Computed values

| formula | symmetry | functional | remark | result |
|---|---|---|---|---|
| AgCuCl6 | R-3 | DFT-HSE06 | doubtful | calculated smallest direct gap 0.637 eV |
| Y3Co2Sn4 | P-6 | PET-OMat-S (machine-learned potential) | - | elastic constant C44 52.54 GPa; Poisson's ratio (Hill average) 0.275; longitudinal speed of sound in a polycrystal 4.388 km/s; transverse speed of sound in a polycrystal 2.445 km/s; elastic Debye temperature 289.9 K |